First-principles data

DFT-r2SCAN gives ZnBeS2 (P3m1) (at 600 K) a lattice thermal conductivity (a) of 13 W/(m K), a lattice thermal conductivity (b) of 13 W/(m K) and a lattice thermal conductivity (c) of 10 W/(m K).